First-principles data

compound, space group, system, method, result, experiment
BaZnO2, No. 152, -, DFT (PBEsol), "frequency of the lowest Γ-point optical mode (negative values denote imaginary frequencies) 69.27 cm^-1; average lattice thermal conductivity at room temperature 2.482 W m-1 K-1; κ_ph(300 K) perpendicular to the c axis 2.374 W m-1 K-1; lattice thermal conductivity in the c direction at room temperature 2.698 W m-1 K-1; κ_l,avg (300 K, no isotope scattering) 2.490 W m-1 K-1", -
Al4NP2As, No. 6, at the lattice parameters of Ga4NP2As, DFT (PBEsol), frequency of the lowest Γ-point optical mode (negative values denote imaginary frequencies) 81.25 cm^-1, -
YAgSeTe, R-3m, -, PET-OMat-S (machine-learned potential), frequency of the lowest Γ-point optical mode (negative values denote imaginary frequencies) 39.30 cm^-1, -
AlBN2, No. 156, -, DFT (PBEsol), "frequency of the lowest Γ-point optical mode (negative values denote imaginary frequencies) 301.7 cm^-1; average lattice thermal conductivity at room temperature 31.96 W m-1 K-1; κ_ph(300 K) perpendicular to the c axis 26.68 W m-1 K-1; lattice thermal conductivity in the c direction at room temperature 42.52 W m-1 K-1; κ_l,avg (300 K, no isotope scattering) 32.24 W m-1 K-1", -
NiB2, No. 194, -, DFT (PBEsol), frequency of the lowest Γ-point optical mode (negative values denote imaginary frequencies) 216.2 cm^-1, -
CdIn2GeO6, No. 148, -, PET-MAD-S 1.6 (machine-learned potential), "frequency of the lowest Γ-point optical mode (negative values denote imaginary frequencies) 95.07 cm^-1; average lattice thermal conductivity at room temperature 7.001 W m-1 K-1; κ_ph(300 K) perpendicular to the c axis 6.877 W m-1 K-1; lattice thermal conductivity in the c direction at room temperature 7.248 W m-1 K-1; κ_l,avg (300 K, no isotope scattering) 7.039 W m-1 K-1", -
ordered In0.5Al0.5P0.25As0.75, No. 115, -1% (110) biaxial strain, HSE12, frequency of the lowest Γ-point optical mode (negative values denote imaginary frequencies) 61.73 cm^-1, -
ordered In0.5Al0.5N, No. 156, +0.8% uniaxial deformation along [1-100], r2SCAN meta-GGA, "frequency of the lowest Γ-point optical mode (negative values denote imaginary frequencies) 151.4 cm^-1; average lattice thermal conductivity at room temperature 87.65 W m-1 K-1; κ_ph(300 K) perpendicular to the c axis 95.74 W m-1 K-1; lattice thermal conductivity in the c direction at room temperature 71.47 W m-1 K-1; κ_l,avg (300 K, no isotope scattering) 88.56 W m-1 K-1", -
Sc2Rh3In2, No. 166, -, MACE-MPA-0 (machine-learned potential), frequency of the lowest Γ-point optical mode (negative values denote imaginary frequencies) 79.42 cm^-1, -
β-Ga2O3, C2/m, +3% biaxial strain in the (010) plane, DFT (PBEsol), frequency of the lowest Γ-point optical mode (negative values denote imaginary frequencies) 103.9 cm^-1; mean electronic dielectric constant ε_∞ 4.309; orientationally averaged refractive index in the long-wavelength limit 2.076, "unstrained Ga2O3 (C2/m): refractive index 1.84 (single crystal, at 980 nm, lower of two values); unstrained Ga2O3 (β, C2/m): electronic permittivity 3.6"
ordered AlAs0.2Sb0.8, No. 160, at 2 GPa, DFT (PBEsol), "frequency of the lowest Γ-point optical mode (negative values denote imaginary frequencies) 36.06 cm^-1; average lattice thermal conductivity at room temperature 24.02 W m-1 K-1; κ_ph(300 K) perpendicular to the c axis 25.61 W m-1 K-1; κ_l,avg (300 K, no isotope scattering) 24.36 W m-1 K-1", -
YPd2AgGa2, No. 164, -, PET-OMat-S (machine-learned potential), frequency of the lowest Γ-point optical mode (negative values denote imaginary frequencies) 66.28 cm^-1, -
Ag6InSn, No. 225, -, DFT (PBEsol), frequency of the lowest Γ-point optical mode (negative values denote imaginary frequencies) 67.18 cm^-1; electron-phonon coupling constant λ 0.335; mean free path l_e of conduction electrons at room temperature 14.63 nm, -
MoPAs, No. 36, -, PET-MAD-S 1.6 (machine-learned potential), frequency of the lowest Γ-point optical mode (negative values denote imaginary frequencies) 137.9 cm^-1, -
1T-HfSe2, P-3m1, +1.2% shear strain between [1-100] and [11-20], rev-vdW-DF2, "frequency of the lowest Γ-point optical mode (negative values denote imaginary frequencies) 92.47 cm^-1; average lattice thermal conductivity at room temperature 7.414 W m-1 K-1; κ_ph(300 K) perpendicular to the c axis 10.00 W m-1 K-1; lattice thermal conductivity in the c direction at room temperature 2.239 W m-1 K-1; κ_l,avg (300 K, no isotope scattering) 7.489 W m-1 K-1", -
ordered Mg3In0.5Al0.5, No. 38, -, PET-OMAD-S (machine-learned potential), frequency of the lowest Γ-point optical mode (negative values denote imaginary frequencies) 74.14 cm^-1, -
Y2Rh3Zn, No. 166, -, DFT (PBEsol), frequency of the lowest Γ-point optical mode (negative values denote imaginary frequencies) 66.11 cm^-1; phonon-limited in-plane resistivity ρ_ab at room temperature 35.30 uOhm cm; phonon contribution to the c-axis resistivity at room temperature 24.23 uOhm cm; electron-phonon coupling constant λ 0.502; mean free path l_e of conduction electrons at room temperature 4.923 nm, -
Zn6Te5S, No. 8, +2% (001) biaxial strain, r2SCAN+D3(BJ), frequency of the lowest Γ-point optical mode (negative values denote imaginary frequencies) 36.87 cm^-1, -
ordered Mg0.125Hg0.875S0.125Se0.875, No. 156, -, PET-MAD-S 1.6 (machine-learned potential), frequency of the lowest Γ-point optical mode (negative values denote imaginary frequencies) 14.24 cm^-1, -
V3Zn4, No. 191, -, HSE06 hybrid DFT, frequency of the lowest Γ-point optical mode (negative values denote imaginary frequencies) 93.42 cm^-1, -
AgHg2GaSe2S2, No. 8, at the lattice parameters of AgHg2InSe2S2, DFT (PBEsol), frequency of the lowest Γ-point optical mode (negative values denote imaginary frequencies) 25.71 cm^-1, -
Ge2N2O, No. 36, +3% uniaxial deformation along [010], DFT (PBEsol), frequency of the lowest Γ-point optical mode (negative values denote imaginary frequencies) 136.8 cm^-1; mean electronic dielectric constant ε_∞ 4.159; orientationally averaged refractive index in the long-wavelength limit 2.039, "Ge2N2O (phase not stated): refractive index 1.8 (film, GeO2 layer nitrided by long ammonia anneal)"
Pd2Tl3, No. 164, -1.6% (10-10) biaxial strain, PET-OMat-S (machine-learned potential), frequency of the lowest Γ-point optical mode (negative values denote imaginary frequencies) 44.37 cm^-1, -
NbWSi, No. 62, -, HSE06 hybrid DFT, frequency of the lowest Γ-point optical mode (negative values denote imaginary frequencies) 99.01 cm^-1, -